compound & symmetry & case & functional & result \\
\hline
ZrRhAs & No. 216 & - & r²SCAN & shear modulus (Hill average) 63.42 GPa; Young's modulus (Hill average) 168.1 GPa; elastic constant C11 226.9 GPa; elastic constant C12 127.0 GPa; elastic constant C44 74.38 GPa; Poisson's ratio (Hill average) 0.325 \\
CaZn7O8 & No. 156 & Hg replacing Zn (site 3 of 3), with 14.3% mercury & DD-r2SCANH & theoretical widest gap near the Fermi level 2.511 eV; theoretical gap between filled and empty levels 2.511 eV \\